First-principles data

Calculations on H3C–Si(O)–Si–CH3 dimers at +0.72% strain with DFT-PBE yield a strain and crowding energy of 1.12 eV per dimer and an ionisation energy of 3.91 eV. With DFT-PBE, we obtain for H3CO–Si–O–Si–Cl dimers at +1.5% strain a strain and crowding energy of -0.01 eV per dimer. Calculations on the +2%-strained surface terminated by H2N–Si–NH–Si(O)(O)–CH3 dimers with DFT-PBE yield a strain and crowding energy of 0.56 eV per dimer and an ionisation energy of 3.71 eV. Calculations on a surface made up of HO–Si–O–Si–H dimer units with DFT-PBE yield a strain and crowding energy of -0.09 eV per dimer and an ionisation energy of 4.60 eV. Calculations on Br–Si–NH–Si–H surface dimer (ε = +2%) with DFT-PBE yield a strain and crowding energy of 0.08 eV per dimer and an ionisation energy of 4.55 eV. Calculations on the +1.2% strained Cl–Si(O)–CH2–Si–F dimer structure with DFT-PBE yield a strain and crowding energy of 1.03 eV per dimer and an ionisation energy of 5.18 eV. Calculations on the sulfur-bridged dimer HO–Si(O)(O)–S–Si–OH at a strain of +0.5% with DFT-PBE yield a strain and crowding energy of 0.44 eV per dimer and an ionisation energy of 4.46 eV. Calculations on the H2N–Si(NH)–Si–SH surface dimer under +1% strain with DFT-PBE yield a strain and crowding energy of 0.82 eV per dimer and an ionisation energy of 3.78 eV. Calculations on H2N–Si–NH–Si–Br dimers at +0.5% strain with DFT-PBE yield a strain and crowding energy of 0.35 eV per dimer and an ionisation energy of 4.68 eV. With DFT-PBE, we obtain for the H3CO–Si(μ-NH)Si–H surface dimer (strain ε = +0.5%) a strain and crowding energy of 0.08 eV per dimer and an ionisation energy of 3.57 eV. Calculations on a surface of HS–Si–Si(O)(O)–Cl dimers strained by −0.5% with DFT-PBE yield a strain and crowding energy of 0.88 eV per dimer and an ionisation energy of 5.16 eV. Calculations on the H2N-Si-O-Si(O)-OCH3 dimer structure at a strain of +2% with DFT-PBE yield a strain and crowding energy of 0.18 eV per dimer and an ionisation energy of 3.91 eV. With DFT-PBE, we obtain for H2N–Si(O)–NH–Si(NH)–NH2 dimers at −1% strain a strain and crowding energy of 1.58 eV per dimer and an ionisation energy of 3.37 eV. Calculations on a surface with HO–Si(NH)–O–Si–F dimers at a strain of +0.5% with DFT-PBE yield a strain and crowding energy of 0.53 eV per dimer and an ionisation energy of 4.44 eV. With DFT-PBE, we obtain for the oxygen-bridged dimer H3C–Si(O)(O)–O–Si–CH3 at a strain of +1% a strain and crowding energy of 0.73 eV per dimer. Calculations on the O-bridged Si dimer terminated by H (left) and NH2 (right) at a strain of +0.5% with DFT-PBE yield a strain and crowding energy of 0.00 eV per dimer. Calculations on the H3C–Si(μ-NH)Si–H surface dimer (strain ε = +1.5%) with DFT-PBE yield a strain and crowding energy of 0.26 eV per dimer and an ionisation energy of 3.54 eV. Calculations on HO–Si–CH2–Si(O)(O)–F dimers at +1.5% strain with DFT-PBE yield a strain and crowding energy of 0.32 eV per dimer and an ionisation energy of 4.46 eV. With DFT-PBE, we obtain for the NC–Si–Si–F dimer under +1.5% strain a strain and crowding energy of 0.35 eV per dimer and an ionisation energy of 7.57 eV. Calculations on the H3C-Si-Si-NH2 dimer structure (ε = +2%) with DFT-PBE yield a strain and crowding energy of 0.19 eV per dimer and an ionisation energy of 3.64 eV. With DFT-PBE, we obtain for a surface of H2N–Si–O–Si(NH)–F dimers (strain ε = +0.5%) a strain and crowding energy of 0.57 eV per dimer and an ionisation energy of 4.74 eV. Calculations on H2N–Si–CH2–Si–CH3 dimers at +2% strain with DFT-PBE yield a strain and crowding energy of 0.76 eV per dimer. With DFT-PBE, we obtain for the H3CO-Si-Si-NH2 dimer structure (ε = +1%) a strain and crowding energy of 0.16 eV per dimer and an ionisation energy of 3.69 eV. Calculations on a surface of F–Si–Si(O)(O)–CH3 dimers strained by −1% with DFT-PBE yield a strain and crowding energy of 1.00 eV per dimer and an ionisation energy of 4.53 eV.